| Formula | Functional | Remark | Result |
|---|---|---|---|
| Cd0.5625Hg0.4375S/MgSe0.5625S0.4375 interface on a (001) InP substrate | HSE06 + SOC | - | CBM of MgSe0.5625S0.4375 relative to Cd0.5625Hg0.4375S 1.81 eV; VBM of Cd0.5625Hg0.4375S relative to MgSe0.5625S0.4375 0.653 eV; calculated E_g(Cd0.5625Hg0.4375S) 1.27 eV; calculated E_g(MgSe0.5625S0.4375) 3.73 eV |
| 1L-BiBrTe/1L-PtSe2 | r²SCAN+rVV10 with HSE06 band edges | - | CBM of BiBrTe relative to PtSe2 -0.471 eV |
| IrTl gate on HfO2 | r²SCAN with HSE06 band edges | a learned potential made the glass; doubtful | hole barrier height 3.81 eV |
| Fm-3m Al(111) on a P-3m1 La2O2S(01-11) substrate | r²SCAN+rVV10 with HSE06 band edges | this method failed a lab check: a barrier's change between two metals on one substrate | electron barrier height 0.898 eV; hole barrier height 3.19 eV |
| Cd0.5625Zn0.4375Se/Zn0.125Cd0.25Mg0.625S0.125Se0.125Te0.75 interface on a (001) GaSb substrate | HSE06 + SOC | - | CBM of Zn0.125Cd0.25Mg0.625S0.125Se0.125Te0.75 relative to Cd0.5625Zn0.4375Se 0.869 eV; VBM of Cd0.5625Zn0.4375Se relative to Zn0.125Cd0.25Mg0.625S0.125Se0.125Te0.75 -0.257 eV; calculated E_g(Cd0.5625Zn0.4375Se) 1.51 eV; calculated E_g(Zn0.125Cd0.25Mg0.625S0.125Se0.125Te0.75) 2.12 eV |
| CdZnTe2(001)/LaSi2 interface | r²SCAN with HSE06 band edges | this method failed a lab check: a barrier's change between two contacts on one III–V crystal; this method failed a lab check: a barrier's change between two nitrides or other such compounds on Si or Ge | electron barrier height 0.363 eV; hole barrier height 1.11 eV |
| film of I4/mmm Na4OI2(001) on Pbca HfO2(001) | r²SCAN+rVV10 with HSE06 band edges | - | VBM of Na4OI2 relative to HfO2 2.86 eV; CBM of Na4OI2 relative to HfO2 0.574 eV |
| Pnma Ni2Ge(001) on I-42m Cu2HgGeS4(110) | r²SCAN+rVV10 | this method failed a lab check: work of separation | W_sep 2.11 J m⁻² |
| Im-3m Nb(110) grown on I-4 ZnAl2Se4(100) | r²SCAN+rVV10 | - | minimum atom–atom distance between film and substrate 2.53 angstrom; interfacial dipole energy -1.00 eV |
| P42/mnm IrO2(101) grown on Fdd2 Ag2O3(010), coincidence cell 2 | r²SCAN+rVV10 | this method failed a lab check: work of separation | W_sep 2.78 J m⁻² |
| Ga3Be on amorphous ZrO2 | r²SCAN with HSE06 band edges | a learned potential made the glass; doubtful | hole barrier height 3.98 eV |
| 1L-InOCl/1L-ZrSe2 | r²SCAN+rVV10 with HSE06 band edges | - | CBM of InOCl relative to ZrSe2 0.483 eV |